Calculated properties

Formula & Space group & System & Functional & C-site substitutional solution enthalpy of Si [eV] & Solution energy of Si on the C site at saturation [eV] & Misfit volume of substitutional silicon on the carbon sublattice [Å3] \\
\hline
Zr$_{2}$TaC$_{3}$ & I4/mmm & isolated Si solute atom & r²SCAN & 1.70 & 2.63 & 11.3 \\